DFT results

| Crystal | Space group | System | Theory | Computed band gap [eV] |
|---|---|---|---|---|
| Se$_{2}$S | P2$_{1}$ | pressure: 4 GPa | LDA | 1.0 |
| Ba$_{3}$Ni$_{2}$O$_{6}$ | I4/mmm | - | PBEsol+DMFT | 0.0 |